Ru self-diffusion along the coincidence interface of Ru(0001) with β-Si3N4(0001), matched at 25:3 surface cells, rotated by 30°, Si3N4 strained by 2.6% and 2.6%; RPBE (remark: the same calculation in r2SCAN missed its lab check; an idealized interface); migration barrier of the Ru self-interstitial (along [2-1-10]) 2.20 eV; migration barrier of the Ru self-interstitial (along [01-10]) 2.20 eV